{"formula": "CaCu2In3", "sg": "Cmcm", "xc": "r²SCAN", "remark": "metallic, and in good metals electrons carry most of the heat", "bulk over shear modulus": 2.36, "longitudinal sound speed [km/s]": 3.68, "transverse sound speed [km/s]": 1.92, "mean sound speed [km/s]": 2.15, "Debye temperature [K]": 230, "minimum lattice thermal conductivity [W/(m K)]": 0.54}